Computed values

PBEsol on HSE06 geometries predicts that a defect pair of W at the Hf position and Sn at the Hf position in monoclinic HfO2 (charge 0, spin 1, about C1 symmetry, nucleus: Hf with 7 O at 2.05 to 2.25 Å, 3.42 Å from the atom with the most spin) has a net unpaired spin inside the atomic Voronoi polyhedron of 0.010 electrons.